First-principles data

- hexagonal Ge1 Ni2 Sr1 in P6$_{3}$/mmc, no. 194, palladium on the nickel site (Pd$_{Ni}$), 1 of 16 replaced: LDA (remark: doubtful: it includes the strain energy of another functional's geometry) substitutional energy -0.3 eV
- (11$\bar{2}$0)-oriented trigonal Ge1 Ni3 Pd1 Si1 surface in P3m1, no. 156, 4.0-Å-thick slab: PBEsol surface energy per unit area 1.8 J m-2
- rhombohedral Bi7 Sb1 in R3m, no. 160: LDA (remark: doubtful: it includes the strain energy of another functional's geometry) mixing energy relative to Bi and Sb in the R$\bar{3}$m structure 2.809 meV atom⁻¹
- YScGa in P4/nmm, neutral Ga-on-Sc antisite, 24-atom cell, from the pure elements: HSE06 (remark: doubtful: it includes the strain energy of another functional's geometry) defect formation enthalpy ΔH$_{f}$ -0.3 eV
- orthorhombic Co1 Fe1 Pt1 in Cmcm, no. 63: r2SCAN electronic DOS in a window of about ±0.4 eV centered on the Fermi energy 0.429 states/eV per atom, spin polarisation in the vicinity of the Fermi level -39.01 %, max. atomic spin moment m$_{s}$ 3.085 μB
- Co6Pd in I4/mmm: MEAM (force field) bulk elastic modulus 212 GPa
- Cu2ZnSnS4 in I-42m, As substituting for Cu, 1 in 10: HSE06 substitutional energy 3.5 eV
- tetragonal Bi2 Ca1 Pd4 in P4$_{2}$/mnm, no. 136, hafnium on the calcium site (Hf$_{Ca}$), 1 of 4 replaced: r2SCAN substitutional energy 1.4 eV
- rhombohedral O3 Sb1 Sc1 in R3m, no. 160: SevenNet-l3i5+D3(BJ) (machine-learned potential) Hill-averaged shear modulus G$_{H}$ 33.09 GPa, Young's modulus (Voigt–Reuss–Hill average) 87.80 GPa, stiffness matrix element C11 168.5 GPa, stiffness matrix element C12 90.37 GPa, stiffness matrix element C13 42.86 GPa, stiffness matrix element C33 108.5 GPa
- orthorhombic Al1 Ni1 Pt1 in Pnma, no. 62: r²SCAN+rVV10 (remark: doubtful: it includes the strain energy of another functional's geometry) heat of formation -0.8 eV atom⁻¹
- (100)-oriented tetragonal Ag1 Pt2 Zn2 surface in P4/mbm, no. 127, 3.7-Å-thick slab: r2SCAN surface energy per unit area 1.5 J m-2
- monoclinic B2 Ba2 Ca1 Pt7 in C2/m, no. 12, neutral interstitial platinum (Pt$_{i}$), 36-atom host supercell, chemical potentials taken from the elemental phases: r²SCAN+SOC (remark: doubtful: it includes the strain energy of another functional's geometry) defect formation enthalpy ΔH$_{f}$ 3.8 eV